First-principles data

## a-InGaZnO₄ (low density, 5.24 g/cc), O atom (bonded to 1 In, 1 Ga and 1 Zn; 3.35 Å from the defect) at an O vacancy with one H 2.5 Å away (charge -1; as H on metal; the missing O was bonded to 2 In and 2 Zn; the metals nearest to the vacant site are In at 1.7 Å, Zn at 1.8 Å, In at 2.1 Å, Zn at 2.3 Å and Ga at 3.4 Å)
r²SCAN results
remark: not checked against measurements; a learned potential made the glass; it may ionize in a larger cell; metals trap two of the electrons, and in HSE06 such forms are almost never as stable as charge +1; without the cell's charged background, about 0.2 eV higher per unit of positive charge; with the core hole its sign may differ
initial-state O 1s binding-energy shift (relative to its element's mean in the defect-free film): -0.48 eV
initial-state O 1s binding-energy shift (relative to the same atom without the defect): -0.07 eV

## non-crystalline In–Ga–Zn oxide with [In]:[Ga]:[Zn] = 3:1:1, O atom (bonded to 3 In and 1 Zn; 2.66 Å from the defect) at an O vacancy with one H 4.0 Å away (charge -1; as H on metal; the missing O was bonded to 2 In and 2 Zn; the metals nearest to the vacant site are Ga at 1.6 Å, In at 1.6 Å, Zn at 2.1 Å, Ga at 3.2 Å and Zn at 3.4 Å)
r²SCAN results
remark: not checked against measurements; a learned potential made the glass; it may ionize in a larger cell; metals trap two of the electrons, and in HSE06 such forms are almost never as stable as charge +1; without the cell's charged background, about 0.2 eV higher per unit of positive charge; with the core hole its sign may differ
initial-state O 1s binding-energy shift (relative to its element's mean in the defect-free film): -0.30 eV
initial-state O 1s binding-energy shift (relative to the same atom without the defect): -0.04 eV

## non-crystalline In–Ga–Zn oxide with [In]:[Ga]:[Zn] = 5:1:6, O atom (bonded to 1 In, 1 Ga and 1 Zn; 3.25 Å from the defect) at two interstitial H from a split H2 (charge 0; as one H on metal and a hydroxyl; the metals nearest to either H are Zn at 1.7 Å, Zn at 1.8 Å, In at 2.7 Å, Zn at 2.7 Å and Zn at 2.7 Å)
r²SCAN results
remark: not checked against measurements; a learned potential made the glass; with the core hole its sign may differ
initial-state O 1s binding-energy shift (relative to its element's mean in the defect-free film): -0.42 eV
initial-state O 1s binding-energy shift (relative to the same atom without the defect): 0.09 eV

## amorphous-phase In₂O₃, O atom (bonded to 4 In; 2.63 Å from the defect) at interstitial H (charge -1; as a hydroxyl; nearest metals In at 2.5 Å, In at 2.6 Å, In at 2.8 Å, In at 2.9 Å and In at 3.3 Å)
r²SCAN results
remark: not checked against measurements; a learned potential made the glass; it may ionize in a larger cell; metals trap two of the electrons, and in HSE06 such forms are almost never as stable as charge +1; without the cell's charged background, about 0.2 eV higher per unit of positive charge; with the core hole its sign may differ
initial-state O 1s binding-energy shift (relative to its element's mean in the defect-free film): -0.45 eV
initial-state O 1s binding-energy shift (relative to the same atom without the defect): -0.28 eV